Simulation summary

Formula & Space group & System & Functional & Result \\
\hline
Mn3Fe3Pt2Ni4 & P2/m & - & DFT (PBEsol) & average DOS within approximately ±0.4 eV of the Fermi level 0.949 states/eV per atom; spin polarisation in the vicinity of the Fermi level -16.17 %; maximum site-projected spin moment 3.095 μB \\
La4GeP2Se & P-1 & - & DFT (PBEsol) & average DOS within approximately ±0.4 eV of the Fermi level 0.353 states/eV per atom \\
CaCo2Ga3 & Cmcm & Li substituting for Ga (9-fold site), 1 in 12 & HISS & average DOS within approximately ±0.4 eV of the Fermi level 0.377 states/eV per atom \\
La2Pd4AuSb3 & C222 & - & r²SCAN+SOC & average DOS within approximately ±0.4 eV of the Fermi level 0.424 states/eV per atom \\
NiSnTe4 & P2/m & neutral vacancy on the Sn sublattice (V_Sn), calculated in a cell of 24 atoms & DFT-LDA & average DOS within approximately ±0.4 eV of the Fermi level 0.551 states/eV per atom \\
Hf2Si & I4/mcm & Nb substituting for Hf, 25% Nb & r2SCAN meta-GGA & average DOS within approximately ±0.4 eV of the Fermi level 0.418 states/eV per atom \\
Hf2Ta3Si4 & P21/c & neutral vacancy on the Si sublattice (V_Si) (next to 4 Hf, 1 Si and 4 Ta), calculated in a cell of 36 atoms & GAM & average DOS within approximately ±0.4 eV of the Fermi level 0.315 states/eV per atom \\
Fe5Ni3 & R3m & Mo substituting for Fe (Mo_Fe) (site 2 of 5), 20% Mo-doped & DFT-LDA & average DOS within approximately ±0.4 eV of the Fermi level 1.392 states/eV per atom; spin polarisation in the vicinity of the Fermi level -27.62 %; total spin moment m_s of the cell 11.27 μB; maximum site-projected spin moment 2.527 μB \\
Y6Ta12ON23 & Cm & - & DFT (PBEsol) & average DOS within approximately ±0.4 eV of the Fermi level 0.184 states/eV per atom \\
KBaTa2O6 & I4/mmm & N substituting for O, 1 in 18 & EV93 & average DOS within approximately ±0.4 eV of the Fermi level 0.155 states/eV per atom \\
palladium silicide & Fm-3m & Al substituting for Si (Al_Si), 1 out of 8 & r²SCAN+SOC & average DOS within approximately ±0.4 eV of the Fermi level 0.412 states/eV per atom \\
TaPd & P4/nmm & Pb substituting for Ta (Pb_Ta), 1 out of 16 & MS-PBEl & average DOS within approximately ±0.4 eV of the Fermi level 0.496 states/eV per atom \\